Formula	System	Functional	Remark	Result
O3/β-Si3N4(0001) with 6.0 nm⁻² Si–H and 6.0 nm⁻² NH	coverage 0.67 per nm², reacted: split into OH (with H from the surface, on Si), O (on Si) and O (on N), 2 O-O bonds opened	r2SCAN+rVV10	not checked against measurements; other products may be lower	reactive adsorption energy from the gas (negative if exothermic) -4.46 eV
C-type Y2O3	Y-site Ni, charge 0, spin 1/2, on the Y site with 6 O at a mean 2.28 Å, about Ci symmetry, nucleus: O with 3 Y at 2.20 to 2.25 Å and 1 Ni at 2.33 Å, 2.33 Å from the atom with the most spin, mean of 2 alike	HSE06	-	principal ¹⁷O hyperfine value (smallest in size) -23.1 MHz; principal ¹⁷O hyperfine value (middle in size) -23.3 MHz; principal ¹⁷O hyperfine value (largest in size) -57.3 MHz; core-polarization part of the isotropic ¹⁷O hyperfine coupling 8.77 MHz
Si-site C at the commensurate B20 CoSi(001)/TiN(111) heterointerface, Ti-terminated on the TiN side	solute replacing Si, d = 0.3 Å from the interface plane, solute density 1/1.15 nm⁻², coincidence cell 6:15, twist 0°, ε(TiN) = 1.5%, -2.4%	r2SCAN	not checked against measurements; an idealized interface, with no sites tried inside the TiN; r2SCAN probably overstates its magnetism; may not be fully relaxed; the host has moments that may be an artifact; the interface was relaxed in a higher electronic state	segregation energy from a substitutional site in bulk CoSi (negative if bound) -1.88 eV
HCN adsorbed on Si-terminated NbSi2(10-12) precovered with 3.9 Si per nm²	1.53 nm² cell	rev-vdW-DF2	the search may have missed a lower arrangement of the layer	shortest bond from adsorbate C to surface Si 1.93 Å; shortest bond from adsorbate N to surface Si 1.81 Å; shortest bond from adsorbate N to surface Nb 2.25 Å; C-H bond length within the adsorbate 1.11 Å; C-N bond length within the adsorbate 1.51 Å